DFT results

| formula | symmetry | case | functional | remark | result |
|---|---|---|---|---|---|
| Fe | Im-3m | spin-paired calculation | DFT-LDA | doubtful | relative energy vs. the run started from ferromagnetic order 245.4 meV per Fe atom |
| NaLaScNbO6 | C2/m | uniaxial strain ε = +2% along [100] | PET-OMAD-S+D3(BJ) (machine-learned potential) | - | V/N 13 Å^3/atom |
| KNaBi2O6 | R3 | same cell size and shape as KNaNb2O6 | DFT (PBE) | - | calculated E_gap 1.5 eV |
| Li8TiGeO8 | Amm2 | - | DFT (PBE) | - | crystallographic density Dx 2.800 g/cm3; mean nearest-neighbor separation 1.877 Å; a-axis lattice constant 6.142 Å; b-axis length 7.912 Å; c lattice constant 7.422 Å; average distance from the Ti site to its 4 nearest neighbors 1.838 Å |
| Zr2CoRuNi2Si4 | C222 | - | optB88-vdW | - | near-Fermi-level density of states (DOS, window half-width ≈ 0.2 eV) 0.535 states/eV per atom; degree of spin polarisation around EF -10.35 %; largest local magnetic moment (spin contribution) 0.372 μB |
| ordered SnSe0.5Te0.5 | R-3m | - | DFT (PBEsol) | - | V/N 28 Å^3/atom |
| La2MnCoO6 | R-3 | - | DFT (PBE) | - | near-Fermi-level density of states (DOS, window half-width ≈ 0.2 eV) 0.544 states/eV per atom; degree of spin polarisation around EF -96.02 %; largest local magnetic moment (spin contribution) 2.872 μB |
| Ca3BaS | Pm-3m | - | PET-OMAD-S (machine-learned potential) | - | minimum optical phonon frequency ω_min at the Γ point (imaginary modes negative) 81.08 cm⁻¹ |
| ordered SnS0.5Se0.5 | R-3m | - | DFT (PBEsol) | without LO-TO splitting | highest optical phonon frequency at Γ 181 cm⁻¹ |
| Hf2TiO6 | Immm | at 4 GPa | r²SCAN0 | - | calculated E_gap 4.4 eV |
| In3Na5O4 | I4/mmm | - | MACE-MPA-0 (machine-learned potential) | without LO-TO splitting | highest optical phonon frequency at Γ 411 cm⁻¹ |
| ordered W0.5Mo0.5S2 | - | atomically thin sheet, in-plane εxx = εyy = -1.5% | RPBE | - | E_vac − E_VBM 5.6 eV |
| LaLuO3 | P2_1/m | - | MACE-MPA-0 (machine-learned potential) | - | V/N 15 Å^3/atom |
| TiIr2NbO8 | Cmmm | at 4 GPa | r2SCAN meta-GGA | - | V/N 11 Å^3/atom |
| ZnSnO3 | C2/m | +1.5% uniaxial strain along [001] | rigid-ion Morse (force field) | - | V/N 12 Å^3/atom |
| BaSrTi2O6 | Cm | - | DFT (PBEsol) | - | V/N 12 Å^3/atom |
| Pb5HgS6 | P-6m2 | - | WC | doubtful: it includes the strain energy of another functional's geometry | heat of formation -0.4 eV/atom |
| GeSe | - | atomically thin sheet | DFT (PBEsol) | without LO-TO splitting | highest optical phonon frequency at Γ 239 cm⁻¹ |
| LuS | P63mc | - | r²SCAN+D3(BJ) | - | near-Fermi-level density of states (DOS, window half-width ≈ 0.2 eV) 1.470 states/eV per atom; avg. Fermi velocity vF 1.899 10⁵ m/s; E − E_rocksalt 571.8 meV per atom |
| CoAlNi | P3m1 | - | MACE-MPA-0 (machine-learned potential) | - | c44 69.27 GPa; frequency of the highest optical mode at Γ in the computed cell 312.2 cm⁻¹; Hill-averaged Poisson ratio 0.309; polycrystalline longitudinal elastic wave velocity vl 6.089 km s⁻¹; polycrystalline transverse sound velocity 3.203 km s⁻¹; elastic-constant Debye temperature TD 466.8 K |
| Li5SbO5 | C2/m | +3% axial strain along [001] at fixed cross-section | DFT (PBEsol) | - | ε(0) 14 |
| ZnGeN2 | P-6m2 | - | PET-OMat-S (machine-learned potential) | doubtful: it includes the strain energy of another functional's geometry | heat of formation 0.7 eV/atom |
| MgSn2ZnO4 | P4/nmm | pressure: 3 GPa | DFT-LDA | - | orientationally averaged effective hole mass (harmonic average) 0.681 mₑ |
| MoSSe | - | atomically thin sheet, -1.5% in-plane uniaxial strain perpendicular to the shortest lattice vector | GFN1-xTB (tight binding) | - | orientationally averaged effective hole mass (harmonic average) 1.530 mₑ; E_strained − E_unstrained 1.761 meV per atom; uniaxial stress as force per unit width (positive for tension) -1.206 N/m |